Simulation summary

Q: What does DFT (r2SCAN) give for the point defect Cl_i in AlTa2C in P63/mmc (most stable position, Cl coordination: 2 Ta + 3 Al)?
A: The shortest Cl-Ta interatomic distance is 2.35 Å, the shortest Cl-Al interatomic distance is 2.36 Å and the Cl offset from the nearest ideal Al position is 1.78 Å.